gas-phase reaction Al(N(CH3)2)3 → Al(N(CH3)2)2 + N(CH3)2
functional: RPBE//PBE0-D3(BJ)
remark: not checked against measurements
Δ$_{r}$H(298 K): 311.3 kJ/mol

isolated Nb⁰–Bi⁰ atom pair, lowest state found, impact parameter b = 0, vs. E$_{cm}$
functional: scalar-relativistic PBE0
remark: not checked against measurements
apsis of the collision at 300 eV: 1.000 Å
apsis of the collision at 1000 eV: 0.747 Å
apsis of the collision at 3000 eV: 0.544 Å

4H-SiC in P6$_{3}$mc, Fe interstitial (Fe$_\text{i}$), 4H polytype, charge 0, spin 1, about C3v symmetry, nucleus: C with 1 Fe at 1.83 Å and 4 Si at 1.84 to 2.05 Å, 1.83 Å from the atom with the most spin
functional: hybrid DFT (HSE06)
¹³C hyperfine tensor eigenvalue with the smallest absolute value: 0.60 MHz
intermediate-magnitude principal value of the ¹³C hyperfine tensor: 0.60 MHz
largest-magnitude principal value of the ¹³C hyperfine tensor: -11.9 MHz
core spin-polarisation contribution to the ¹³C Fermi contact term: -13.2 MHz

gas-phase dissociative electron attachment e⁻ + SiMeCl2 → SiMeCl⁻ + Cl
functional: CCSD(T)//ωB97X-D3(BJ)
remark: not checked against measurements
thermodynamic threshold (T = 0 K): 2.46 eV

a-Al$_{2}$O$_{3}$ slab with 7.2 surface OH per nm², reaction OH* + PhCOOH → C7H5O2* + H2O (PhCOOH = benzoic acid), surface cell area 1.11 nm², p = 10 Pa
functional: transition-state theory on r2SCAN+rVV10
remark: this method missed its lab check on sticking probabilities; a lower path may exist; an unconfirmed saddle; one patch of a glass that a learned potential made; the slab has a lower form; with estimated vibrations
decadic logarithm of the reverse reaction rate constant, k in s⁻¹, at 250 °C: 11.8
log10 of the reactive sticking coefficient at 250 °C: 0.0

reaction RuOF4(g) + 3 CO(g) → Ru(s) + 2 CF2O(g) + CO2(g)
functional: ωB97M(2) with measured sublimation enthalpies
remark: the same calculation in ωB97M-V missed its lab check
ΔH$_{r}$ at 298 K: -5.22 eV

amorphous In-Ga-Zn-O (In:Ga:Zn = 2:3:1), Ga atom (neighbours O at 1.89, 1.89, 1.93, 2.00 and 2.11 Å; nearest metal Ga at 2.99 Å; 2.66 Å from the defect) at interstitial H (charge 0; as H on metal; nearest metals Zn at 1.8 Å, Ga at 2.6 Å, Ga at 2.7 Å, Ga at 2.9 Å and Zn at 3.1 Å)
functional: HSE06 on r2SCAN geometries
remark: a learned potential made the glass; this method's Ga and In couplings were 30 to 70% too small in two measured radicals; the isotropic part lacks core polarization; this form is never the stable one in HSE06
isotropic hyperfine parameter for ⁶⁹Ga: -26.7 MHz
smallest-magnitude ⁶⁹Ga A-tensor principal value: -26.0 MHz
⁶⁹Ga hyperfine coupling A$_{yy}$ (intermediate-magnitude principal value): -26.8 MHz
largest-magnitude principal value of the ⁶⁹Ga hyperfine tensor: -27.2 MHz

interstitial O in amorphous In-Ga-Zn oxide (In:Ga:Zn = 3:2:1), at a site where it rests at charge 0 as a peroxide ion, with O bonded to In at 2.12 Å, In at 2.18 Å, and O bonded to In at 2.19 Å, In at 2.25 Å
functional: HISS
remark: a learned potential made the glass; not checked against measurements, and a related check on crystals missed; a single hole may be bound too weakly; one site in one model; includes a lasting rearrangement of the glass
charge-state transition level (0/−) under the CBM: 0.58 eV
charge-state transition level (−/2−) under the CBM: 1.50 eV
charge-state transition level (0/−) referenced to the VBM: 2.74 eV
charge-state transition level (−/2−) referenced to the VBM: 1.82 eV

180-degree domain wall lying in (010) in ferroelectric Pca21 Hf$_{0.5}$Zr$_{0.5}$O$_{2}$, with the tetragonal pattern reversed and the polar layers in register, which is locally Pbca, cations ordered in planes that alternate along c, at -3% biaxial strain across the polar axis
functional: DFT (r2SCAN)
remark: not checked against measurements; a lower form on the path isn't counted
γ$_{DW}$: -81.8 mJ/m²
domain-wall migration barrier for a one-step move of the whole wall, oxygen crossing the cation plane: 167.8 mJ/m²

reaction of water with Ge(OH)$_{3}$-OSiH$_{3}$ (SiGe oxide cluster model) that breaks the Ge–O bond in aqueous solution, microsolvated by 3 additional waters, in pure water, associative channel
functional: PBE0-D3(BJ)/SMD//B3LYP-D4
remark: this method missed its lab check; in ωB97M-V/SMD it lies below a neighboring minimum, so is no barrier from that side
Gibbs energy ΔG at 25 °C of transition state 2 (2 hydrogen transfers) referenced to infinitely separated reactants: 42.0 kJ/mol
G(TS3, H transfer) − G(isolated reactants) at 25 °C: 43.5 kJ/mol
TS4 Gibbs energy ΔG referenced to the separate reactants at 25 °C (Ge–O bond rupture): 44.4 kJ/mol

N_O in amorphous Ga-Zn oxide (Ga:Zn = 1:5), site: O, original coordination: 4 Zn (1.89, 1.94, 1.96, 2.19 Å)
functional: HSE06 (relaxed in HSE06)
remark: a learned potential made the glass; not checked against measurements, and a related check on crystals missed; one site in one model
ΔE for filling V_O with ½N$_{2}$ (q = 0 → -1, E$_{F}$ = E$_{CBM}$, negative if favorable): 0.67 eV
ΔE for filling V_O with ½N$_{2}$ (q = +2 → -1, E$_{F}$ = E$_{CBM}$, negative if favorable): -0.14 eV

gaseous FeBr(CO)⁺, quintet, cation of: bromo(carbonyl)iron
functional: ωB97X-D3(BJ)
Hirshfeld charge on Fe: 0.69 e
Hirshfeld charge on Br: -0.01 e
Hirshfeld (stockholder) charge of bound CO: 0.33 e
integrated spin density on the Fe atom (Hirshfeld partitioning): 3.68
integrated spin density on the Br atom (Hirshfeld partitioning): 0.27
Hirshfeld spin population of the CO ligand: 0.05

Ag in Fm-3m, jump of one solute Sn atom into a neighboring Ag vacancy, 2.9 Å jump with fractional vector 0, 0.5, 0.5
functional: DFT-PBEsol
remark: not checked against measurements
activation barrier for the jump: 0.50 eV

amorphous In-Ga-Zn-O (In:Ga:Zn = 1:1:2), O atom (bonded to 1 In and 3 Zn; 3.78 Å from the defect) at an O vacancy (charge +2; the missing O was bonded to 1 Ga and 2 Zn; nearest metals Zn at 1.9 Å, Zn at 2.1 Å, Ga at 2.6 Å, Ga at 3.1 Å and Zn at 3.2 Å)
functional: DFT (r2SCAN)
remark: such values missed their lab check; a learned potential made the glass
C_Q(¹⁷O): -3.30 MHz
quadrupolar asymmetry parameter η$_{Q}$: 0.88

amorphous In-Ga-Zn oxide (In:Ga:Zn = 4:2:3), O atom (bonded to 2 In and 1 Ga; 2.85 Å from the defect) at an O vacancy holding one H (charge +1; as H on metal; the missing O was bonded to 3 In and 1 Zn; nearest metals In at 1.9 Å, Zn at 2.0 Å, In at 2.5 Å, In at 3.1 Å and Zn at 3.5 Å)
functional: DFT (r2SCAN)
remark: such values missed their lab check; a learned potential made the glass
C_Q(¹⁷O): 3.81 MHz
quadrupolar asymmetry parameter η$_{Q}$: 0.13

diamond cubic Si in Fd-3m, interstitial Nb, charge +1, spin 1, about C3v symmetry, nucleus: Si with 4 Si at 2.35 to 2.36 Å, 5.95 Å from the atom with the most spin, mean of 6 alike
functional: r2SCAN on HSE06 geometries
remark: sensitive to the k-mesh
Voronoi spin population of the atom: 0.009 electrons

Ta-doped 2H-WS$_{2}$ (P63/mmc) with 3.12% of W sites substituted (5.7×10²⁰ cm⁻³), layered bulk, neutral dopants in a periodic supercell, undoped r2SCAN+rVV10 lattice parameters, without SOC
functional: LAK on r2SCAN+rVV10 geometries
remark: the same calculation in HSE06 missed its lab check
calculated E$_{g}$(doped) − E$_{g}$(undoped), taken between host-like band edges: -0.041 eV

HfZrO$_{4}$ in Pc, substitutional Al impurity at the Hf site neighboring a substitutional F impurity at the O site (Al$_\text{Hf}$–F$_\text{O}$), ordered alloy, ground-state structure in each charge state
functional: DD-r2SCAN
remark: not checked against measurements
trace of the relaxation volume tensor for q = -1, E$_{F}$ at the VBM: 1.1 Å^3
relaxation volume at charge -1, Fermi level at the bottom of the conduction band: -1.1 Å^3

amorphous In-Ga-Zn-O (In:Ga:Zn = 2:2:1), In atom (with a share of the trapped electrons; neighbours O at 2.30, 2.31, 2.53 and 2.61 Å; nearest metal In at 2.99 Å; 3.05 Å from the defect) at interstitial H (charge -1; as a hydroxyl; nearest metals Ga at 2.4 Å, In at 2.4 Å, Zn at 2.5 Å, Zn at 2.7 Å and In at 3.1 Å)
functional: DFT (r2SCAN)
remark: a learned potential made the glass; metals trap two of the electrons, and in HSE06 such forms are almost never as stable as charge +1; includes a lasting rearrangement of the glass
change in atomic-sphere s occupancy Δn$_{s}$ (same atom, with the defect minus without): 0.35

intermediate structure of antiparallel bilayer SnSe$_{2}$ halfway between its AbC-AcB and AbC-BaC states, stacking written from the bottom layer up, anion sites capitalized, field D/ε0 applied normal to the layers, positive toward the top, no relaxation in the field
functional: DFT (LDA)
remark: not checked against measurements
relative stacking energy in a -2 V/nm applied field (AbC AcB set to zero): 31.29 meV per unit cell
relative stacking energy in a -1 V/nm applied field (AbC AcB set to zero): 31.63 meV per unit cell
relative stacking energy in a -0.4 V/nm applied field (AbC AcB set to zero): 31.81 meV per unit cell
relative stacking energy in a 0 V/nm applied field (AbC AcB set to zero): 31.92 meV per unit cell
relative stacking energy in a 0.4 V/nm applied field (AbC AcB set to zero): 32.02 meV per unit cell
relative stacking energy in a 1 V/nm applied field (AbC AcB set to zero): 32.16 meV per unit cell

isolated Kr⁰–Sr⁰ atom pair, minimum-energy electronic state among those found
functional: scalar-relativistic r2SCAN
energy of the next electron configuration found above the lowest at 0.35 Å separation: 0.55 eV
energy of the next electron configuration found above the lowest at 0.4 Å separation: 0.89 eV
energy of the next electron configuration found above the lowest at 0.45 Å separation: 0.85 eV
energy of the next electron configuration found above the lowest at 0.9 Å separation: 0.64 eV
energy of the next electron configuration found above the lowest at 1 Å separation: 0.38 eV
energy of the next electron configuration found above the lowest at 1.1 Å separation: 0.01 eV

monoclinic ZrO$_{2}$, vacancy-mediated Sn diffusion on the Zr sublattice, path: the lowest for long-range travel along one line, charge -4
functional: DFT (r2SCAN)
remark: a rival form or path lies close; not checked against measurements
migration barrier at a hydrostatic volumetric strain of -1.5%: 2.299 eV
migration barrier at a hydrostatic volumetric strain of +1.5%: 2.413 eV
diffusion barrier at -2% equibiaxial strain in the (001) plane: 2.436 eV
diffusion barrier at +2% equibiaxial strain in the (001) plane: 2.219 eV
migration energy at -1% strain under uniaxial stress along [100]: 2.338 eV
migration energy at +1% strain under uniaxial stress along [100]: 2.398 eV

cleavage of the Si–Si bond in the Si cluster model SiH$_{2}$(OH)-Si(OH)$_{3}$ by aqueous OH⁻, 3 additional explicit water molecules, 1 M etchant, associative mechanism
functional: r2SCAN-D4/SMD//B3LYP-D4
remark: this method missed its lab check
ΔG$_{PC}$ relative to isolated reactants (T = 25 °C): -151.7 kJ/mol

Al$_{2}$Y in Fd-3m, Y interstitial (Y$_\text{i}$)
functional: DFT (r2SCAN)
remark: this method missed its lab check on diffusion in compounds; its lowest form is Y on Al's site plus Al interstitial; a lower path may exist
migration energy: 1.53 eV
E$_{a}$ of diffusion including the defect formation energy, stoichiometric compound at 300 °C: 6.63 eV
migration barrier relative to the lowest metastable state along the path: 0.21 eV